Computed values

According to DFT-LDA, post-titanite CaGe2O5 (remark: doubtful: it includes the strain energy of another functional's geometry) has a formation energy of -2.49 eV atom⁻¹.
According to DFT (PBEsol), Sr4Zn3F14 (strontium zinc fluoride) (space group P-62m, No. 189) has a formation energy of -3.24 eV atom⁻¹.
According to MACE-MPA-0 (machine-learned potential), the Fe-Ga compound Fe8Ga (space group I4/mmm, No. 139) has a formation energy of -0.04 eV atom⁻¹.
According to DFT (PBEsol), BaAuIn2Ge (barium gold indium germanide) (space group I4mm, No. 107) has a formation energy of -0.55 eV atom⁻¹.
At the r2SCAN meta-GGA level, the Ag-Cu compound Ag2Cu7 (space group Immm, No. 71) shows a formation energy of 0.06 eV atom⁻¹.
At the SevenNet-l3i5 (machine-learned potential) level, the Zn-Al compound ZnAl (space group P4/mmm, No. 123) shows a formation energy of 0.01 eV atom⁻¹.
According to DFT-LDA, MnSi2 (manganese disilicide) (space group I4/mmm, No. 139) (remark: doubtful: it includes the strain energy of another functional's geometry) has a formation energy of -0.38 eV atom⁻¹.
At the r²SCAN+D3(BJ)+SOC level, Cs2AgAuCl2Br4 (space group I4/mmm, No. 139) (remark: doubtful: it includes the strain energy of another functional's geometry) shows a formation energy of -1.27 eV atom⁻¹.
According to PET-OMat-S (machine-learned potential), the Y-Co-Ni-Sn compound Y4Co3NiSn2 (space group Cm, No. 8) has a formation energy of -0.47 eV atom⁻¹.
According to SCAN+rVV10, the Rb-Cd-Zn-Sn compound Rb4CdZnSn2 (space group C2/m, No. 12) (remark: doubtful: it includes the strain energy of another functional's geometry) has a formation energy of -0.25 eV atom⁻¹.
At the optPBE-vdW level, the Zr-In-Al compound Zr2InAl (space group I4/mmm, No. 139) (remark: doubtful: it includes the strain energy of another functional's geometry) shows a formation energy of -0.35 eV atom⁻¹.
According to HSE06 hybrid DFT, Fe3CoNi2Ge3 (iron cobalt nickel germanide) (space group Amm2, No. 38) (remark: doubtful: it includes the strain energy of another functional's geometry) has a formation energy of -0.10 eV atom⁻¹.